[DFT-r2SCAN] monoclinic La2Ni7Al3 (P2/m): La-5d N(EF) per eV per La atom = 0.67, La-4f N(EF) per eV per La atom = 0.065, Ni-3d N(EF) per eV per Ni atom = 0.57, Al-3p N(EF) per eV per Al atom = 0.43
[DFT-r2SCAN] trigonal Ti3TaAl2 (P-3m1): Ti-3d N(EF) per eV per Ti atom = 1.36, Ta-5d N(EF) per eV per Ta atom = 1.31, Al-3p N(EF) per eV per Al atom = 0.24
[DFT-r2SCAN] hexagonal Cu3Zn (P63/mmc): Cu-3d N(EF) per eV per Cu atom = 0.079, Zn-3d N(EF) per eV per Zn atom = 0.006
[DFT-r2SCAN] tetragonal MgTiIr4Zn2 (P4/mmm): Ti-3d N(EF) per eV per Ti atom = 0.36, Ir-5d N(EF) per eV per Ir atom = 0.37, Zn-3d N(EF) per eV per Zn atom = 0.018
[DFT-r2SCAN] TbPd2Ga (Pnma): Tb-5d N(EF) per eV per Tb atom = 0.68, Pd-4d N(EF) per eV per Pd atom = 0.20, Ga-4s N(EF) per eV per Ga atom = 0.066, Ga-4p N(EF) per eV per Ga atom = 0.64
[DFT-r2SCAN] orthorhombic La3Sn2O (Pnma): La-5d N(EF) per eV per La atom = 0.27, La-4f N(EF) per eV per La atom = 0.049, Sn-5s N(EF) per eV per Sn atom = 0.007, Sn-5p N(EF) per eV per Sn atom = 0.58, O-2p N(EF) per eV per O atom = 0.024
[r2SCAN+rVV10] rhombohedral MgInAs (R-3m): In-5s N(EF) per eV per In atom = 0.099, In-5p N(EF) per eV per In atom = 0.21, As-4s N(EF) per eV per As atom = 0.011, As-4p N(EF) per eV per As atom = 0.14
[DFT-r2SCAN] tetragonal CmIn (P4/mmm): Cm 6d PDOS at EF (states/eV/Cm atom) = 0.72, Cm 5f PDOS at EF (states/eV/Cm atom) = 0.13, In-5s N(EF) per eV per In atom = 0.034, In-5p N(EF) per eV per In atom = 0.39
[DFT-r2SCAN] Ni3TeSe (P21/m): Ni-3d N(EF) per eV per Ni atom = 0.66, Te-5s N(EF) per eV per Te atom = 0.022, Te-5p N(EF) per eV per Te atom = 0.45, Se-4p N(EF) per eV per Se atom = 0.35
[DFT-r2SCAN] tetragonal Y3ZrCu4 (P4/mmm): Y-4d N(EF) per eV per Y atom = 0.66, Zr-4d N(EF) per eV per Zr atom = 1.04, Cu-3d N(EF) per eV per Cu atom = 0.096
[DFT-r2SCAN] tetragonal Ni6CuAl (P4/mmm): Ni-3d N(EF) per eV per Ni atom = 0.70, Cu-3d N(EF) per eV per Cu atom = 0.28, Al-3p N(EF) per eV per Al atom = 0.15
[DFT-r2SCAN] tetragonal YPd6Zn (P4/mmm): Y-4d N(EF) per eV per Y atom = 0.59, Pd-4d N(EF) per eV per Pd atom = 0.89, Zn-3d N(EF) per eV per Zn atom = 0.015
[DFT-r2SCAN] Ca2Ir3PdGa4 (P-4m2): Ca-3d N(EF) per eV per Ca atom = 0.20, Ir-5d N(EF) per eV per Ir atom = 0.39, Pd-4d N(EF) per eV per Pd atom = 0.12, Ga-4s N(EF) per eV per Ga atom = 0.058, Ga-4p N(EF) per eV per Ga atom = 0.31
[DFT-r2SCAN] rhombohedral CaAg2Zn9 (R-3m): Ca-3d N(EF) per eV per Ca atom = 0.42, Ag-4d N(EF) per eV per Ag atom = 0.039, Zn-3d N(EF) per eV per Zn atom = 0.005
[DFT-r2SCAN] trigonal RhGe4 (P3121): Rh-4d N(EF) per eV per Rh atom = 0.21, Ge-4s N(EF) per eV per Ge atom = 0.058, Ge-4p N(EF) per eV per Ge atom = 0.23
[r2SCAN+rVV10] triclinic CaBi3 (P-1): Ca-3d N(EF) per eV per Ca atom = 0.14, Bi-6s N(EF) per eV per Bi atom = 0.021, Bi-6p N(EF) per eV per Bi atom = 0.30
[DFT-r2SCAN] tetragonal ZrNi15Zn4 (P4/mmm): Zr-4d N(EF) per eV per Zr atom = 0.29, Ni-3d N(EF) per eV per Ni atom = 0.64, Zn-3d N(EF) per eV per Zn atom = 0.021
[DFT-r2SCAN] tetragonal La6ZnIn (I4/mmm): La-5d N(EF) per eV per La atom = 0.70, La-4f N(EF) per eV per La atom = 0.098, Zn-3d N(EF) per eV per Zn atom = 0.008, In-5s N(EF) per eV per In atom = 0.014, In-5p N(EF) per eV per In atom = 0.65
[DFT-r2SCAN] tetragonal Ca2Pd3AlSi4 (P-4m2): Ca-3d N(EF) per eV per Ca atom = 0.28, Pd-4d N(EF) per eV per Pd atom = 0.22, Al-3p N(EF) per eV per Al atom = 0.15, Si-3p N(EF) per eV per Si atom = 0.43
[DFT-r2SCAN] tetragonal Co5InGa4 (P4/mmm): Co-3d N(EF) per eV per Co atom = 0.38, In-5s N(EF) per eV per In atom = 0.013, In-5p N(EF) per eV per In atom = 0.12, Ga-4s N(EF) per eV per Ga atom = 0.007, Ga-4p N(EF) per eV per Ga atom = 0.075
[DFT-r2SCAN] cubic YMgCu4 (F-43m): Y-4d N(EF) per eV per Y atom = 0.69, Cu-3d N(EF) per eV per Cu atom = 0.092
[DFT-r2SCAN] Nb4RhC2 (Cmcm): Nb-4d N(EF) per eV per Nb atom = 0.58, Rh-4d N(EF) per eV per Rh atom = 0.71, C-2p N(EF) per eV per C atom = 0.099
[DFT-r2SCAN] orthorhombic TmPd2Ge (Pnma): Tm-5d N(EF) per eV per Tm atom = 0.35, Pd-4d N(EF) per eV per Pd atom = 0.14, Ge-4s N(EF) per eV per Ge atom = 0.016, Ge-4p N(EF) per eV per Ge atom = 0.31
[DFT-r2SCAN] tetragonal Sc2FeAgC (P4/mmm): Sc-3d N(EF) per eV per Sc atom = 0.39, Fe-3d N(EF) per eV per Fe atom = 0.28, Ag-4d N(EF) per eV per Ag atom = 0.035, C-2p N(EF) per eV per C atom = 0.039